Task: estimate the HSEsol result for bismuth iron oxide [R3c] (-1.5% biaxial strain in the (0001) plane, other dimensions held) (remark: not the ground state).
Answer: magnetic moment 1.00 Bohr magnetons per atom
As measured, BiFeO3 (perovskite) has a saturation moment per atom of 0.01 μB (in a saturating field, 5 K, weak ferromagnetism of canted antiferromagnet, epitaxial film, SQUID magnetometry).